DFT results

Compound; Space group; Case; Functional; Result
tetragonal Pd2AuZn3; P4/mmm; at 5 GPa; DFT (r2SCAN); volume 14.1 Å³/atom
tetragonal Ti2CoGa3; P4/mmm; -; SOGGA; magnetic moment 0.08 μB/atom